WGeSi (100) in I4mm, 8.2 Å film
functional: optB86b-vdW
average DOS within approximately ±0.2 eV of the Fermi level: 0.560 states/eV per atom

RuRhCoAl3 (010) in Amm2, 4.1 Å film
functional: GGA-PBE
average DOS within approximately ±0.2 eV of the Fermi level: 1.086 states/eV per atom

Hf2ZrC3 in P-3m1, (10-10) surface, 8.5 Å film
functional: GGA-PBEsol
average DOS within approximately ±0.2 eV of the Fermi level: 0.631 states/eV per atom

delafossite PdCoO2 (11-20) in R-3m, 5.6 Å film
functional: GGA-PBEsol
average DOS within approximately ±0.2 eV of the Fermi level: 0.662 states/eV per atom
spin polarisation in the vicinity of the Fermi level: -37.49 %
highest spin moment of any atom: 1.388 μB

Ta3CN2 (010) in Cm, 8.9 Å film
functional: GGA-PBEsol
average DOS within approximately ±0.2 eV of the Fermi level: 0.461 states/eV per atom

IrCo2Al (010) in Immm, 8.2 Å film
functional: GGA-PBEsol
average DOS within approximately ±0.2 eV of the Fermi level: 1.084 states/eV per atom
spin polarisation in the vicinity of the Fermi level: -48.17 %
highest spin moment of any atom: 1.649 μB

RuNi2Si6 (10-10) in P-3m1, 10.0 Å film
functional: GGA-PBEsol
average DOS within approximately ±0.2 eV of the Fermi level: 0.328 states/eV per atom

Mn3Ir (10-10) in P6_3/mmc, 8.9 Å film
functional: GGA-PBE
remark: doubtful
average DOS within approximately ±0.2 eV of the Fermi level: 1.030 states/eV per atom

ZrTi2N3 in Immm
functional: rev-vdW-DF2
average DOS within approximately ±0.2 eV of the Fermi level: 0.417 states/eV per atom

TiMo5 in P4/mmm
functional: GGA-PBE
average DOS within approximately ±0.2 eV of the Fermi level: 0.552 states/eV per atom

anti-CdI2-type Ti2O (11-20), 6.0 Å film
functional: GGA-PBE
average DOS within approximately ±0.2 eV of the Fermi level: 1.029 states/eV per atom

PdAu (11-20) in P-6m2, 4.2 Å film
functional: GGA-PBE
average DOS within approximately ±0.2 eV of the Fermi level: 1.168 states/eV per atom